Formula  System  Theory  Remark  Result
SiHMe3 adsorbed on α-cristobalite SiO2(101) with 2.4 OSiMe3 and 2.4 OH per nm²  coverage 0.61 per nm², intact  r²SCAN+rVV10  distant slab atoms move, so it may depend on the cell's size; one of several forms of this termination  d$_{min}$(Si_ads···H_surf), nonbonded 2.88 Å
SiPh(OMe)3 adsorbed on Si0.5Ge0.5(100)-(2×1), with one H on each dimer atom  undissociated, 0.41 molecules/nm²  r²SCAN+rVV10  one random arrangement of the alloy  d$_{min}$(Si_ads···H_surf), nonbonded 2.97 Å
SiH2(NHtBu)2 adsorbed on Si(111), with one H on each top Si atom  coverage 0.65 per nm², intact  r²SCAN+rVV10  -  d$_{min}$(Si_ads···H_surf), nonbonded 2.81 Å
SiH3(NiPr2) adsorbed on amorphous Si3N4 with 4.3 NH2 and 4.3 NH per nm²  coverage 0.86 per nm², intact  r²SCAN+rVV10  one small patch, and a learned potential made the glass; the surface is metastable, as it has a lower form  d$_{min}$(Si_ads···H_surf), nonbonded 2.73 Å; largest change in Si–H bond distance upon adsorption 0.013 Å
SiH$_4$/diamond(100)-(2×1) with one H on every dimer atom  undissociated, 0.99 molecules/nm²  r²SCAN+rVV10  -  d$_{min}$(Si_ads···H_surf), nonbonded 2.85 Å; largest change in Si–H bond distance upon adsorption 0.002 Å
SiHMe3 adsorbed on Ge(100)-(2×1), with one H on each dimer atom  undissociated, 0.78 molecules/nm²  r²SCAN+rVV10  -  d$_{min}$(Si_ads···H_surf), nonbonded 3.09 Å
SiH$_4$ on AlN(10$\bar{1}$0) with each top-layer Al capped by one F and each top-layer N by one H  undissociated, 1.08 molecules/nm²  r²SCAN+rVV10  -  d$_{min}$(Si_ads···H_surf), nonbonded 2.77 Å; largest change in Si–H bond distance upon adsorption 0.006 Å